{"formula": "amorphous SiO2 with a surface OH density of 4.1 nm⁻²", "case": "surface O atom (bonded to Si, and to Si of the adsorbate; 0.4 Å below the adsorbate-free surface's top heavy atom) beside the adsorbed product of the step O-Si(nPr)(OMe)2* + H2O → O-Si(nPr)(OH)(OMe)* + MeOH (earlier: Si(nPr)(OMe)3 binds at O-H and loses OMe as MeOH), 0.69 nm⁻² coverage", "xc": "HSE06 ΔSCF on r2SCAN+rVV10 geometries", "remark": "its lab check passed, but had no case like this; one small patch, and a learned potential made the glass; the surface is metastable, as it has a lower form; the product may have lower forms", "O 1s BE (vs. E_vac of the adsorbate-free surface, one-point calibration to experiment) [eV]": 537.73, "XPS chemical shift of O 1s from the substrate component [eV]": -0.44}
{"formula": "clean monoclinic HfO2(001) slab", "case": "O atom (in OH; bonded to H, and to 2 Hf of the surface) of reacted H2O (split into OH (on Hf) and H (on O)), 0.95 nm⁻² coverage", "xc": "HSE06 ΔSCF on r2SCAN+rVV10 geometries", "remark": "its lab check passed, but had no case like this; the surface is metastable, as it has a lower form; other products may be lower", "O 1s BE (vs. E_vac of the adsorbate-free surface, one-point calibration to experiment) [eV]": 537.33, "XPS chemical shift of O 1s from the substrate component [eV]": 1.29}
{"formula": "amorphous Al2O3 with a surface OH density of 7.2 nm⁻²", "case": "O atom (in CH2O; bonded to C, and to Al of the surface) of reacted HCHO (turned into CH3O2 (with OH from the slab, on Al)), 0.90 nm⁻² coverage", "xc": "PBEsol ΔSCF on r2SCAN+rVV10 geometries", "remark": "one small patch, and a learned potential made the glass; the surface is metastable, as it has a lower form; other products may be lower", "O 1s BE (vs. E_vac of the adsorbate-free surface, one-point calibration to experiment) [eV]": 536.38, "XPS chemical shift of O 1s from the substrate component [eV]": 0.34}